Simulation summary

A pair made of a substitutional yttrium impurity at the zirconium site and a substitutional gallium impurity at the hafnium site (Y_Zr–Ga_Hf) in ordered Hf₀.₅Zr₀.₅O₂ (Pc) (polar orthorhombic phase, Hf and Zr in alternate (001) planes, charge -1, spin 1/2, about C1 symmetry, nucleus: Ga with 6 O at 1.98 to 2.06 Å, part of the defect, 2.0 Å from the atom with the most spin) was studied in HSE06 hybrid DFT (remark: this charge is never the stable one; the isotropic part lacks core polarization), where its gallium-69 hyperfine parameter along the principal axis of weakest coupling equals -79.4 MHz, its intermediate-magnitude principal value of the ⁶⁹Ga hyperfine tensor equals -81.3 MHz and its principal value of A(⁶⁹Ga) with the greatest magnitude equals -82.6 MHz.
Within HSE06 hybrid DFT, Be on Ga's site next to Mg on Ga's site in wurtzite GaN (P63mc) (charge -1, spin 1/2, about C1 symmetry, nucleus: Ga with 4 N at 1.93 to 1.97 Å, 1.97 Å from the atom with the most spin) (remark: the isotropic part lacks core polarization) is found to have a gallium-69 hyperfine parameter along the principal axis of weakest coupling of -92.7 MHz, an intermediate-magnitude principal value of the ⁶⁹Ga hyperfine tensor of -97.6 MHz and a principal value of A(⁶⁹Ga) with the greatest magnitude of -101 MHz.
Within HSE06 hybrid DFT, a substitutional calcium impurity at the gallium site (Ca_Ga) in beta-Ga₂O₃ (C2/m) (charge 0, spin 1/2, on the Ga site with 6 O at a mean 2.00 Å, about C1 symmetry, nucleus: Ga with 6 O at 1.94 to 2.08 Å, 4.41 Å from the atom with the most spin) (remark: the isotropic part lacks core polarization) is found to have a gallium-69 hyperfine parameter along the principal axis of weakest coupling of -6.98 MHz, an intermediate-magnitude principal value of the ⁶⁹Ga hyperfine tensor of -8.97 MHz and a principal value of A(⁶⁹Ga) with the greatest magnitude of -9.23 MHz.
A pair made of the gallium vacancy and a substitutional tellurium impurity at the arsenic site (V_Ga–Te_As) in zinc-blende GaAs (charge -1, spin 1/2, about Cs symmetry, nucleus: Ga with 4 As at 2.45 to 2.47 Å, 2.45 Å from the atom with the most spin) was studied in HSE06 hybrid DFT (remark: sensitive to the k-mesh; the isotropic part lacks core polarization), where its gallium-69 hyperfine parameter along the principal axis of weakest coupling equals -41.9 MHz, its intermediate-magnitude principal value of the ⁶⁹Ga hyperfine tensor equals -49.2 MHz and its principal value of A(⁶⁹Ga) with the greatest magnitude equals -52.6 MHz.
Within HSE06 hybrid DFT, a substitutional palladium impurity at the gallium site (Pd_Ga) in zinc-blende GaP (charge 0, spin 3/2, about Td symmetry, nucleus: Ga with 4 P at 2.36 Å, 7.7 Å from the atom with the most spin, mean of 12 alike) (remark: the ground state is unsure; the isotropic part lacks core polarization) is found to have a gallium-69 hyperfine parameter along the principal axis of weakest coupling of 2.90 MHz, an intermediate-magnitude principal value of the ⁶⁹Ga hyperfine tensor of 2.94 MHz and a principal value of A(⁶⁹Ga) with the greatest magnitude of 4.49 MHz.